{"formula": "anatase-phase TiO2 (space group I41/amd) with 3.12% of the O atoms replaced by Cl (1.8×10²¹ cm⁻³)", "case": "periodic array of neutral dopants, at the undoped r2SCAN lattice, site symmetry m, no spin-orbit coupling", "xc": "HSE06 on r2SCAN geometries", "remark": "this method missed its lab check; the Fermi level is uncertain", "Fermi energy measured from the top of the valence band [eV]": 4.183}
{"formula": "surface-hydroxylated m-HfO2(-111) (2.3 OH_t and 2.3 OH_br per nm²)", "case": "C atom (bonded to H and C, and to O of the surface) of intact adsorbed C2H2, coverage 0.76 per nm²", "xc": "r2SCAN ΔSCF on r2SCAN+rVV10 geometries", "remark": "its lab check passed, but had no case like this; a bond of the surface opens", "C 1s BE (vs. E_vac of the adsorbate-free surface, one-point calibration to experiment) [eV]": 290.49}
{"formula": "hydroxylated α-cristobalite SiO2(101) (single silanols, 4.9 OH/nm²)", "case": "band of the bend of OH bonded to Si and Zr (mixed with the Si-O stretch of OH bonded to Si; one mode per cell) at the reacting site before the step Zr-O-H* + Hf(NMe2)4 → Zr-O-Hf(NMe2)3* + HNMe2 (earlier: ZrCl4 binds at O-H and loses Cl as HCl, then H2O replaces the grafted group's Cl with OH, releasing HCl (three times)), 1.6 nm² cell", "xc": "r2SCAN+rVV10", "remark": "such values missed their lab check in r2SCAN+rVV10", "harmonic vibrational wavenumber ν̃ [cm⁻¹]": 990}
{"formula": "reaction Rh(CH2CHCH2)(CO)2* → Rh(CH2CHCH)(CO)2* + H* on Si-terminated MnP-type RhSi(011) (axes b < a < c) precovered with 12.6 H per nm²", "case": "1.58 nm² cell", "xc": "harmonic transition-state theory on RPBE//rev-vdW-DF2", "remark": "the layer rearranges into a higher form than its reference, and a lower one may exist; may be too fast, as any rise to the separated fragments isn't counted", "log10 of the reactive sticking coefficient at 300 °C, neglecting site blocking by the layer": -27.1}
{"formula": "gas-phase oxidative addition of CH3CH2I to Co(CH2CHCH2)(CO)2 to form Co(CH2CHCH2)(C2H5)I(CO)2", "xc": "transition-state theory with Eckart tunneling on ωB97M-V//ωB97X-D3(BJ)", "remark": "this method missed its lab check on rates; may be far slower at low pressure; backside and radical paths weren't searched", "log₁₀ reaction probability per collision (100 °C, high-pressure limit)": -23.2, "log₁₀ reaction probability per collision (200 °C, high-pressure limit)": -19.6, "log₁₀ reaction probability per collision (300 °C, high-pressure limit)": -17.2, "log₁₀ reaction probability per collision (400 °C, high-pressure limit)": -15.5}
{"formula": "amorphous Si3N4 surface terminated with 4.3 NH2 and 4.3 NH groups per nm²", "case": "band of the scissor of NH2 bonded to Si (4 modes per cell) at the reacting site after the step N-H* + SiMe3(NMe2) → N-SiMe3* + HNMe2, 1.2 nm² cell", "xc": "PBEsol", "remark": "such values missed their lab check in r2SCAN+rVV10; one small patch, and a learned potential made the glass; the product may have lower forms", "intensity-weighted mean harmonic frequency [cm⁻¹]": 1486}
{"formula": "a-Ga-Zn-O (cation ratio Ga:Zn = 2:1)", "case": "Ga atom (bonded to 4 O at 1.81 to 1.87 Å) (the 2nd highest in coupling of 4 such), defect-free, quenched sample 6", "xc": "r2SCAN with semicore states", "remark": "such values missed their lab check; a learned potential made the glass", "nuclear quadrupole coupling constant C_Q of ⁷¹Ga [MHz]": -14.9}
{"formula": "aqueous conversion of [Sc(H2PO4)2(H2O)4]⁺ (octahedral, singlet, ligand bound by 2 phosphoryl O, protonated at phosphoryl O ×4) to [Sc(H2PO4)2(H2O)4]⁺ (pentagonal bipyramidal, singlet, ligand bound by 3 phosphoryl O, protonated at phosphoryl O ×4)", "case": "ligand, in any protonation state: phosphate", "xc": "r2SCAN-D4/SMD//B3LYP-D4 with no outer waters", "remark": "not checked against measurements", "Gibbs energy change under standard-state conditions at 25 °C [kJ mol⁻¹]": 5.1}
{"formula": "amorphous 2:3:1 indium-gallium-zinc oxide", "case": "O atom (neighbours Ga at 1.82 Å (which has 4 O), Ga at 1.87 Å (4 O), Ga at 2.00 Å (4 O); 2.47 Å from the defect) at an O vacancy holding one H (charge -1; as H on metal; the missing O was bonded to 1 In, 2 Ga and 1 Zn; nearest metals In at 1.6 Å, Ga at 2.0 Å, Ga at 2.1 Å, Zn at 2.7 Å and Ga at 3.5 Å)", "xc": "r2SCAN", "remark": "not checked against measurements; a learned potential made the glass; it may ionize in a larger cell; metals trap two of the electrons, and in HSE06 such forms are almost never as stable as charge +1; without the cell's charged background, about 0.2 eV higher per unit of positive charge; with the core hole its sign may differ", "initial-state O 1s core-level binding energy shift relative to the O average in the defect-free film [eV]": 0.19, "O 1s binding energy shift in the initial-state approximation, relative to the same atom without the defect [eV]": -0.63}
{"formula": "alpha-Al2O3", "sg": "R-3c", "case": "Mn on Al's site, charge 0, spin 2, about C1 symmetry, nucleus: O with 3 Al at 1.87 to 2.00 Å and 1 Mn at 1.88 Å, 1.88 Å from the atom with the most spin", "xc": "HSE06", "remark": "the sign means little, as η is near 1", "nuclear quadrupole coupling constant of ¹⁷O [MHz]": 2.89, "asymmetry parameter η": 0.99}
{"formula": "the gas-phase oxidative addition Mo(C6H6)(CO)2 + SiH2Cl2 → Mo(SiH2Cl)(C6H6)Cl(CO)2", "xc": "PW6B95-D3(BJ)//ωB97X-D3(BJ)", "remark": "the same calculation in ωB97M-V missed its lab check on transition metals' reaction enthalpies; the path may end in a higher isomer of the product", "298 K reaction enthalpy [kJ mol⁻¹]": -105.3}
{"formula": "cubic TeZn", "sg": "F-43m", "case": "antiphase domain boundary on (112), after sliding sideways from the ideal structure, mean of two inequivalent boundaries", "xc": "r2SCAN", "dilatation normal to the fault plane [Å]": 0.266}
{"formula": "the gas-phase protolysis SiF2I2 + HI → SiFI3 + HF", "xc": "ωB97M-V//ωB97X-D3(BJ)", "remark": "this method missed its lab check on activation energies", "enthalpy of activation at 298 K (singlet pathway, from separated reactants) [kJ mol⁻¹]": 171.5}
{"formula": "aqueous-phase H2PO4⁻ attack cleaving the Si–O linkage of a Si(OH)3-OB(OH)2 cluster representing borosilicate glass", "case": "3 further explicit waters, etchant at 1 mol/L, associative path", "xc": "ωB97M-V/C-PCM//B3LYP-D4", "remark": "this method missed its lab check", "ΔG‡ at 25 °C (maximum rise in G from the reactants or any prior minimum) [kJ mol⁻¹]": 48.3, "log10 k (Eyring, per bond, k in s⁻¹, 25 °C, 1 M etchant)": 4.3}
{"formula": "Ru(0001), with a quarter layer of O in hcp hollows (2×2)", "case": "C atom (in CH3ClSi; bonded to 3 H and Si) of reacted SiMeCl3 (split into CH3ClSi (on O and Ru) and 2 × Cl (on Ru)), coverage 0.99 per nm²", "xc": "RPBE ΔSCF on r2SCAN+rVV10 geometries", "remark": "not checked against measurements; other products may be lower", "core-level C 1s binding-energy shift (relative to C bonded to 3 H and Si in gaseous SiMeCl3, after adding the adsorbate-free surface's work function) [eV]": -1.99}
{"formula": "amorphous In-Zn oxide (In:Zn = 1:3)", "case": "In atom (bonded to 5 O; 3.53 Å from the defect) at interstitial H (charge -1; as H on metal; nearest metals Zn at 1.6 Å, Zn at 1.7 Å, Zn at 2.7 Å, In at 2.9 Å and Zn at 3.2 Å)", "xc": "LAK on r2SCAN geometries", "remark": "such values missed their lab check, which had only other elements; a learned potential made the glass; usually not the lowest form at this charge; includes a lasting rearrangement of the glass", "¹¹⁵In C_Q [MHz]": -115}
{"formula": "hafnon (HfO4Si)", "case": "nitrogen-silicon pair (N(O)–Si(Hf)), charge -1, atom: O with 2 Si at 1.64 to 1.74 Å and 1 Hf at 2.17 Å, 1.7 Å from the defect", "xc": "HSE06 ΔSCF on r2SCAN geometries", "remark": "such values missed their lab check", "O 1s XPS chemical shift relative to the defect-free host [eV]": 0.83}
{"formula": "B_Si in the vicinity of the Si4O5N2/Si(001) interface", "case": "1.1 Å into the Si from interface 1", "xc": "r2SCAN", "remark": "one site in one model; the same calculation in HSE06 missed its lab check", "defect level (+1/-1) above EV of silicon [eV]": 0.37}
{"formula": "zinc-blende ZnS(110) surface at a H2S coverage of one per top Zn, with one third of the H2S present as SH + H", "case": "reaction S-H* + InMe3 → S-InMe2* + CH4 (first ligand exchange), 1.22 nm² cell", "xc": "r2SCAN+rVV10", "R(H-C) in the transition-state geometry, new bond [Å]": 1.62, "R(In-S) in the transition-state geometry, new bond [Å]": 3.67, "R(S-H) in the transition-state geometry, bond broken [Å]": 1.54, "R(In-C) in the transition-state geometry, bond broken [Å]": 2.33, "lower bound on the TS imaginary frequency [cm⁻¹]": 645}
{"formula": "gaseous Nb(NtBu)F", "case": "name: (tert-butylimido)fluoroniobium", "xc": "G0W0@ωB97X-D3(BJ)//ωB97X-D3(BJ)", "remark": "not checked against measurements", "ionisation energy of occupied level 7, counted from the highest, degenerate levels grouped [eV]": 13.1, "ionisation energy of occupied level 8, counted from the highest, degenerate levels grouped [eV]": 13.8, "ionisation energy of occupied level 9, counted from the highest, degenerate levels grouped [eV]": 13.9, "ionisation energy of occupied level 10, counted from the highest, degenerate levels grouped [eV]": 13.9, "ionisation energy of occupied level 11, counted from the highest, degenerate levels grouped [eV]": 13.9, "ionisation energy of occupied level 12, counted from the highest, degenerate levels grouped [eV]": 14.0}
{"formula": "the reaction 13/5 Ti5Si3(s) + SiH3Cl(g) → 11/5 Ti5Si4(s) + 1/2 TiCl2(s) + 3/2 TiH2(s)", "xc": "optB88-vdW//rev-vdW-DF2", "remark": "not checked against measurements", "ΔEel for the reaction [eV]": -3.29, "reaction free energy at 200 °C with each gas at 1 bar [eV]": -2.14, "reaction free energy at 300 °C with each gas at 1 bar [eV]": -1.91, "reaction free energy at 400 °C with each gas at 1 bar [eV]": -1.69}
{"formula": "an extra Ga atom in amorphous Ni55W45", "case": "relaxed from the largest voids, mean over sites", "xc": "PBEsol on r2SCAN geometries", "remark": "the same calculation in r2SCAN missed its lab check; a learned potential made the glass; other atoms move most in some hops; single hops understate the barrier to diffusion", "minimum migration energy for one hop [eV]": 2.29}
{"formula": "otherwise clean AlSb(110)", "case": "reaction H2(g) + CH3* → H* + CH4(g) (exchange with a surface group; the molecule's H atom bonds to the surface group's C atom, and the rest of the molecule stays on the surface) at a surface Al atom, a neighbouring Sb bears H, 1.61 nm² cell", "xc": "r2SCAN+rVV10", "remark": "not checked against measurements", "barrier height referenced to the adsorbed state [eV]": 1.25, "ΔE‡ measured from the infinitely separated reactants [eV]": 1.16, "ΔE‡_rev (adsorbed products) [eV]": 1.27, "energetic span of the reaction path, desorption included (largest rise from any state to a later one) [eV]": 1.25}
{"formula": "unsupported (111) nanosheet comprising 10 cationic layers of orthorhombic Pca21-Hf0.5Zr0.5O2", "case": "polar axis c, Hf and Zr in alternate planes, with 1 × (F⁻ added on the positive face and O replaced by F on the negative face) per 45 Å² cell", "xc": "r2SCAN+rVV10", "remark": "not checked against measurements", "deviation of the cation interplanar spacing d_7,8 from its bulk value (planes indexed from the surface with positive polarization charge) [%]": 0.0, "deviation of the cation interplanar spacing d_8,9 from its bulk value (planes indexed from the surface with positive polarization charge) [%]": 0.1, "deviation of the cation interplanar spacing d_9,10 from its bulk value (planes indexed from the surface with positive polarization charge) [%]": -0.4}
{"formula": "(001)-oriented polar orthorhombic Hf0.5Zr0.5O2 (space group Pca2_1) between short-circuited nitrogen-terminated TiN(111) electrodes", "case": "8 cation planes thick, ordered alloy, rock-salt TiN strained to fit the film, abrupt single-domain model, polarization counted from cubic fluorite, with 1/2 H added for each outermost cation at its top interface, polarized toward the top interface", "xc": "r2SCAN+rVV10", "remark": "not checked against measurements; an electrode reconstructed", "out-of-plane polarization at the film center normalized to the bulk value [%]": 121}
{"formula": "cubic SiC (3C, F-43m) doped with 7.6×10²⁰ cm⁻³ S (1.56% of the Si sites)", "case": "periodic array of neutral dopants, at the undoped r2SCAN lattice, site symmetry -43m, no spin-orbit coupling", "xc": "HSE06 on r2SCAN geometries", "remark": "not checked against measurements; another form is close in energy, and other methods may prefer it", "number of free electrons per dopant atom": 2}
{"formula": "aqueous [Ir(C3H4N2)(OH)(H2O)4]²⁺", "case": "octahedral, singlet, ligand bound by 1 ring N, protonated at ring N; ligand, in any protonation state: pyrazole", "xc": "B3LYP-D4/C-PCM with no outer waters", "harmonic frequency of the highest-energy normal mode [cm⁻¹]": 3784}
{"formula": "a-Ti36W24N40", "case": "melt-quenched, atoms at rest", "xc": "LDA + Kubo-Greenwood on PBEsol geometries", "remark": "the same calculation in r2SCAN missed its lab check on glasses; its elements have begun to separate, so it may depend on the cell's size; a learned potential made the glass", "residual resistivity [micro-ohm cm]": 213}
{"formula": "Mg atom dissolved interstitially in amorphous SnO2", "case": "Fermi level at mid-gap", "xc": "DD-PBE0 on r2SCAN geometries", "remark": "not checked against measurements; a learned potential made the glass", "preferred charge state [e]": 2}
{"formula": "amorphous 1:3:6 indium-gallium-zinc oxide", "case": "Zn atom (bonded to 4 O; 3.72 Å from the defect) at interstitial H (charge -1; as H on metal; nearest metals Ga at 1.6 Å, Ga at 2.0 Å, Ga at 2.9 Å, In at 3.0 Å and Zn at 3.3 Å)", "xc": "r2SCAN", "remark": "not checked against measurements; a learned potential made the glass; usually not the lowest form at this charge; without the cell's charged background, about 0.2 eV higher per unit of positive charge; with the core hole its sign may differ", "initial-state Zn 1s core-level binding energy shift relative to the Zn average in the defect-free film [eV]": -0.04, "Zn 1s binding energy shift in the initial-state approximation, relative to the same atom without the defect [eV]": -0.27}
{"formula": "amorphous 3:2:1 indium-gallium-zinc oxide", "case": "O atom (neighbours Ga at 1.92 Å (which has 5 O), In at 2.06 Å (5 O), In at 2.12 Å (5 O); 2.67 Å from the defect) at interstitial H (charge -1; as H on metal; nearest metals Zn at 1.7 Å, In at 1.8 Å, In at 2.6 Å, In at 3.3 Å and Ga at 3.7 Å)", "xc": "r2SCAN", "remark": "such values missed their lab check; a learned potential made the glass; usually not the lowest form at this charge", "¹⁷O C_Q [MHz]": 4.28, "electric field gradient asymmetry parameter": 0.57}
{"formula": "α-AlF3(01-12) at its sixfold-coordinated site", "case": "top Al atom (originally bonded to 6 F) carrying 2 Me2amd (the surface has 2 F fewer; Me2amd = N,N'-dimethylacetamidinate), 1.92 nm² cell", "xc": "r2SCAN+rVV10", "remark": "a state may be metastable", "atomic charge of Al from Bader analysis [e]": 2.61, "Q_Bader(ligands, total) [e]": -1.51, "outward atomic displacement of Al [Å]": 0.25, "shortest Al-surface bond distance, d_min [Å]": 1.79, "number of bonds still linking the Al atom to the surface": 4}